First-principles data

1. clean hexagonal La2O3(0001), Cl atom (bonded to Mo, and to La of the surface) of intact adsorbed MoO2Cl2, adsorption density 0.83 nm⁻²: r²SCAN ΔSCF on r²SCAN+rVV10 geometries (remark: not checked against measurements) initial-state contribution to the Cl 2p3/2 core-level shift relative to Cl bonded to Mo in gas-phase MoO2Cl2 -2.10 eV